Computed values

rhombohedral Sr₄MgZn₂ [R3̄m, No. 166] was studied in r2SCAN, where its interband part of Im ε(ω) at a photon energy of 0.5 eV equals 107, its interband part of Im ε(ω) at a photon energy of 0.75 eV equals 48, its interband part of Im ε(ω) at a photon energy of 1 eV equals 23, its interband part of Im ε(ω) at a photon energy of 1.25 eV equals 13, its interband part of Im ε(ω) at a photon energy of 1.5 eV equals 8.9 and its interband part of Im ε(ω) at a photon energy of 2 eV equals 7.5.

tetragonal Co₂Ni₃ [I4/mmm, No. 139] was studied in r2SCAN, where its interband part of Im ε(ω) at a photon energy of 0.5 eV equals 68, its interband part of Im ε(ω) at a photon energy of 0.75 eV equals 44, its interband part of Im ε(ω) at a photon energy of 1 eV equals 34, its interband part of Im ε(ω) at a photon energy of 1.25 eV equals 27, its interband part of Im ε(ω) at a photon energy of 1.5 eV equals 26 and its interband part of Im ε(ω) at a photon energy of 2 eV equals 23.

Within r²SCAN+rVV10, monoclinic Y₄Sb₂TeSe [P2/m, No. 10] is found to have an interband part of Im ε(ω) at a photon energy of 3 eV of 8.3 and an interband part of Im ε(ω) at a photon energy of 5 eV of 9.2.

Within r2SCAN, tetragonal Pt₂CuSn [P4/mmm, No. 123] is found to have an interband part of Im ε(ω) at a photon energy of 0.5 eV of 25, an interband part of Im ε(ω) at a photon energy of 0.75 eV of 15, an interband part of Im ε(ω) at a photon energy of 1 eV of 12, an interband part of Im ε(ω) at a photon energy of 1.25 eV of 10, an interband part of Im ε(ω) at a photon energy of 1.5 eV of 14 and an interband part of Im ε(ω) at a photon energy of 2 eV of 20.

Pd8TeSe2 [C2/m] was studied in r2SCAN, where its interband part of Im ε(ω) at a photon energy of 0.5 eV equals 75, its interband part of Im ε(ω) at a photon energy of 0.75 eV equals 53, its interband part of Im ε(ω) at a photon energy of 1 eV equals 36, its interband part of Im ε(ω) at a photon energy of 1.25 eV equals 28, its interband part of Im ε(ω) at a photon energy of 1.5 eV equals 20 and its interband part of Im ε(ω) at a photon energy of 2 eV equals 16.

rhombohedral MgAg₆Zn₁₂ [R3̄m, No. 166] was studied in r2SCAN, where its interband part of Im ε(ω) at a photon energy of 0.5 eV equals 73, its interband part of Im ε(ω) at a photon energy of 0.75 eV equals 49, its interband part of Im ε(ω) at a photon energy of 1 eV equals 36, its interband part of Im ε(ω) at a photon energy of 1.25 eV equals 32, its interband part of Im ε(ω) at a photon energy of 1.5 eV equals 40 and its interband part of Im ε(ω) at a photon energy of 2 eV equals 33.

cubic Zr₂TiNb [Fm3̄m, No. 225] was studied in r2SCAN, where its interband part of Im ε(ω) at a photon energy of 0.5 eV equals 42, its interband part of Im ε(ω) at a photon energy of 0.75 eV equals 56, its interband part of Im ε(ω) at a photon energy of 1 eV equals 42, its interband part of Im ε(ω) at a photon energy of 1.25 eV equals 25, its interband part of Im ε(ω) at a photon energy of 1.5 eV equals 18 and its interband part of Im ε(ω) at a photon energy of 2 eV equals 12.

hexagonal SrPt₂Au₃ [P6/mmm, No. 191] was studied in r2SCAN, where its interband part of Im ε(ω) at a photon energy of 3 eV equals 9.7 and its interband part of Im ε(ω) at a photon energy of 5 eV equals 4.4.

Within r²SCAN+U, cubic Li₄LaCu₃F₁₂ [Im3̄, No. 204] is found to have an interband part of Im ε(ω) at a photon energy of 0.5 eV of 0.00, an interband part of Im ε(ω) at a photon energy of 0.75 eV of 0.00, an interband part of Im ε(ω) at a photon energy of 1 eV of 0.00, an interband part of Im ε(ω) at a photon energy of 1.25 eV of 0.00, an interband part of Im ε(ω) at a photon energy of 1.5 eV of 0.00 and an interband part of Im ε(ω) at a photon energy of 2 eV of 0.00.

Within r2SCAN, hexagonal Ba₂Ga₃Si [P6̄m2, No. 187] is found to have an interband part of Im ε(ω) at a photon energy of 3 eV of 10 and an interband part of Im ε(ω) at a photon energy of 5 eV of 8.5.

orthorhombic CaZn₂Al₄ [Cmmm, No. 65] was studied in r2SCAN, where its interband part of Im ε(ω) at a photon energy of 3 eV equals 17 and its interband part of Im ε(ω) at a photon energy of 5 eV equals 2.7.

orthorhombic RhCu₅ [Cmmm, No. 65] was studied in r2SCAN, where its interband part of Im ε(ω) at a photon energy of 0.5 eV equals 78, its interband part of Im ε(ω) at a photon energy of 0.75 eV equals 35, its interband part of Im ε(ω) at a photon energy of 1 eV equals 30, its interband part of Im ε(ω) at a photon energy of 1.25 eV equals 43, its interband part of Im ε(ω) at a photon energy of 1.5 eV equals 38 and its interband part of Im ε(ω) at a photon energy of 2 eV equals 21.

orthorhombic Ca₃La₃Pd₄ [Amm2, No. 38] was studied in r2SCAN, where its interband part of Im ε(ω) at a photon energy of 0.5 eV equals 78, its interband part of Im ε(ω) at a photon energy of 0.75 eV equals 39, its interband part of Im ε(ω) at a photon energy of 1 eV equals 37, its interband part of Im ε(ω) at a photon energy of 1.25 eV equals 30, its interband part of Im ε(ω) at a photon energy of 1.5 eV equals 21 and its interband part of Im ε(ω) at a photon energy of 2 eV equals 15.

wurtzite HgSe was studied in r²SCAN+rVV10, where its interband part of Im ε(ω) at a photon energy of 3 eV equals 7.2 and its interband part of Im ε(ω) at a photon energy of 5 eV equals 4.2.

Within r2SCAN, cubic HfZrFeIr [F4̄3m, No. 216] is found to have an interband part of Im ε(ω) at a photon energy of 0.5 eV of 50, an interband part of Im ε(ω) at a photon energy of 0.75 eV of 43, an interband part of Im ε(ω) at a photon energy of 1 eV of 31, an interband part of Im ε(ω) at a photon energy of 1.25 eV of 25, an interband part of Im ε(ω) at a photon energy of 1.5 eV of 27 and an interband part of Im ε(ω) at a photon energy of 2 eV of 17.

TcTeS [F-43m] was studied in r2SCAN, where its interband part of Im ε(ω) at a photon energy of 3 eV equals 17 and its interband part of Im ε(ω) at a photon energy of 5 eV equals 8.4.